| crystal | system | method | remark | 0 K thermochemical threshold energy [eV] |
|---|---|---|---|---|
| gas-phase dissociative electron attachment e⁻ + HfCl3(OPh) → HfCl2(OPh)⁻ + Cl | - | r2SCAN-D4//ωB97X-D3(BJ) | not checked against measurements | 4.28 |
| gas-phase dissociative electron attachment e⁻ + BMe2Cl → BMeCl⁻ + CH3 | - | PBE0-D3(BJ)//ωB97X-D3(BJ) | not checked against measurements | 3.92 |
| the gas-phase ion-pair formation e⁻ + SiFCl2 → SiCl2⁺ + F⁻ + e⁻ | - | r2SCAN-D4//ωB97X-D3(BJ) | not checked against measurements | 10.93 |
| electron-induced loss of a singly charged fluorine cation from gas-phase C2F5Cl leaving neutral CF3CFCl and 2 free electrons | parent molecule: chloropentafluoroethane | B2GP-PLYP-D3(BJ)//ωB97X-D3(BJ) | this method's mean absolute error is over its lab check's limit | 22.21 |
| I⁻ + SiHFBr⁺ ion-pair channel of gas-phase SiHFBrI under electron impact | - | PBE0-D3(BJ)//ωB97X-D3(BJ) | not checked against measurements | 8.23 |
| gas-phase ion-pair formation e⁻ + SbH2(NMe2) → SbH(NMe2)⁺ + H⁻ + e⁻ | - | B2GP-PLYP-D3(BJ)//ωB97X-D3(BJ) | not checked against measurements | 8.68 |
| gas-phase dissociative ionization e⁻ + Si(SiMe3)F3 → Si(SiMe3)F2⁺ + F + 2 e⁻ | - | ωB97M-V//ωB97X-D3(BJ) | not checked against measurements | 13.43 |
| the gas-phase dissociative ionization e⁻ + MoO2Cl(NH2) → MoO2Cl + NH2⁺ + 2 e⁻ | - | CCSD(T)//ωB97X-D3(BJ) | not checked against measurements; some of this molecule's thresholds have a large triples correction | 15.05 |